First-principles data

a-In–Ga–Zn–O with cation ratio In:Ga:Zn = 1:1:4, O atom (neighbours Zn at 1.94 Å (which has 4 O), In at 2.07 Å (5 O), In at 2.11 Å (5 O); 2.54 Å from the defect) at interstitial H (charge -1; as H on metal; nearest metals Ga at 1.6 Å, In at 2.2 Å, Zn at 2.5 Å, In at 3.4 Å and Ga at 3.5 Å)
functional: DFT (r2SCAN)
remark: such values missed their lab check; a learned potential made the glass; usually not the lowest form at this charge; includes a lasting rearrangement of the glass
¹⁷O C_Q: 3.84 MHz
ηQ: 0.59

interstitial molecular O₂ in amorphous In-Ga-Zn-O with In:Ga:Zn of 1:3:6, defect charge 0, O₂ in the triplet state, with no O–metal bonding
functional: DFT (r2SCAN)
remark: a learned potential made the glass
O–O bond length: 1.208 Å
highest defect-mode frequency in the harmonic, fixed-host approximation: 1566 cm-1
mean atoms-in-molecules (AIM) charge of that oxygen: -0.05 e

m-ZrO₂ (010) slab in vacuum (P21/c, 2 cation layers), before adsorption
functional: r2SCAN+rVV10
remark: not checked against measurements; it may have no barrier to the lower form; only metastable
magnitude of the lateral cation–anion polar displacement at the film's mid-thickness: 0.091 Å
abs. OOP polar displacement, cations vs. anions, film center: 0.030 Å

bare Mo(110), reaction SiH2(NEt2)2 → SiH(NEt2)2* + H* (SiH2(NEt2)2 = bis(diethylamino)silane) at a full inhibitor layer of aniline (bound by aniline → C6H6N* + ½ H2; 2.6 per nm²), 1.54 nm² cell, gas at 10 Pa
functional: transition-state theory on optB88-vdW//r2SCAN+rVV10
remark: not checked against measurements; with estimated vibrations
decadic logarithm of the rate coefficient in s⁻¹ for reaction out of the adsorbed state at 250 °C: -4.9

a-In–Ga–Zn–O with cation ratio In:Ga:Zn = 1:2:1, In atom (bonded to 5 O; 3.21 Å from the defect) at interstitial H (charge +1; as a hydroxyl; nearest metals Zn at 2.3 Å, Ga at 2.5 Å, In at 2.7 Å, Zn at 2.8 Å and Ga at 3.0 Å)
functional: LAK on r2SCAN geometries
remark: such values missed their lab check, which had only other elements; a learned potential made the glass; includes a lasting rearrangement of the glass; the sign means little, as η is near 1
¹¹⁵In NMR quadrupolar coupling parameter C_Q: -173 MHz

wurtzite InN [P63mc], H on N's site, charge +2, no free-carrier scattering, 1e20 defects/cm³, 300 K, relaxation-time approximation
functional: r2SCAN + T-matrix and Boltzmann transport
remark: this method missed its lab check on dopants that give free carriers; the defect's scattering is probably a little low; rough, as an atom is too loosely held to be harmonic
frequency at which the cumulative κL reaches 50% of its total: 2.0 THz
phonon mean free path (MFP) at which cumulative κ reaches 50% of the total: 62 nm

free pair of neutral chromium and bismuth atoms, spin treatment: unrestricted, state: lowest found
functional: scalar-relativistic r2SCAN
number of excess majority-spin electrons at a distance of 1.5 Å: 5
number of excess majority-spin electrons at a distance of 1.6 Å: 5

MnP-type NiSi [Pnma], vacancy of Si
functional: DFT-PBEsol
remark: not checked against measurements
ΔE^f (hydrostatic, ΔV/V0 = -1.5%): -81 meV
ΔE^f (hydrostatic, ΔV/V0 = +1.5%): 69 meV
change in defect formation energy at -2% biaxial strain in the (001) plane: -374 meV
change in defect formation energy at +2% biaxial strain in the (001) plane: 173 meV
ΔE^f (σ ∥ [100], ε = -1%): -5 meV
ΔE^f (σ ∥ [100], ε = +1%): -6 meV